Simulation summary

scandium monogermanide (ScGe) in Pnma, neutral interstitial Ge, periodic cell with 32 atoms / GGA-PBEsol / density of states within about 0.4 eV of the Fermi energy 0.515 states/eV per atom
BaPtZn in P6₃/mmc, Zn-site Al, substitution level 1/12 / HSE06 hybrid DFT / density of states within about 0.4 eV of the Fermi energy 0.383 states/eV per atom
HfSn₂GeO₈(010) surface in Cmmm, 10.0 Å thick / HSE06 hybrid DFT / calculated direct gap Eg,dir 3.097 eV
Ti5PtZn2 in I4/mmm, (100) surface, 9.5 Å film / GGA-PBEsol / average nearest-neighbor distance 2.663 angstrom / extent of the slab's atomic coordinates along the surface normal 7.763 angstrom / separation of the closest pair of atoms 2.531 angstrom
Co₂Si₃(0001) surface in P3̄m1, 13.9 Å thick / SevenNet-l3i5 (machine-learned potential) / surface energy γ 1.13 J/m²
ordered HfSe₁.₈Te₀.₂ in P3m1, Se-site Cl (site 1 of 9), substitution level 1/27 / PET-OMat-S (machine-learned potential) (remark: doubtful: it includes the strain energy of another functional's geometry) / energy of substitution -0.57 eV
NaIBr3 in P-1, (001) surface, 16.1 Å film / GGA-PBEsol / surface energy γ 0.05 J/m²
Ga6P2AsSb3 in P3m1, neutral Ga vacancy (next to 3 As and 1 Sb), 36-atom cell, from the pure elements / r2SCAN meta-GGA / defect formation enthalpy ΔHf 2.86 eV
Sr₂CuGa in R3m / HISS / calculated energy band gap 0.00 eV
Y₆MoO₁₂ in R3̄, O-site P (next to 4 Y), substitution level 1/36 / r²SCAN0 (remark: doubtful) / calculated widest DOS gap near the Fermi level EF 1.925 eV
ordered ZrZnGa₀.₅Al₀.₅(112̄0) surface in P6̄m2, 8.5 Å thick / HSE06 hybrid DFT / density of states within about 0.2 eV of the Fermi energy 0.370 states/eV per atom
MnPSe4 in C2/m / rVV10 / lattice parameter a 11.98 angstrom / lattice constant b 3.555 angstrom / lattice parameter c 6.235 angstrom / crystallographic density Dx 5.101 g cm⁻³ / average nearest-neighbor distance 2.476 angstrom / conventional-cell β 99.79 °
Ag3Al7 in C2/m, (110) surface, 11.5 Å film / DFT-LDA / calculated energy band gap 0.00 eV
Ag₅Cu₃ in R3̄m / r2SCAN meta-GGA / density of states within about 0.4 eV of the Fermi energy 0.287 states/eV per atom
RhAl3 in P42/mnm, Ir substituting for Rh, 1 in 8 / AM05 / density of states within about 0.4 eV of the Fermi energy 0.223 states/eV per atom
TaWS₃Te, 2D sheet / r2SCAN meta-GGA / lattice parameter a 3.254 angstrom / lattice constant b 5.837 angstrom / vertical distance between the top and bottom atoms 3.587 angstrom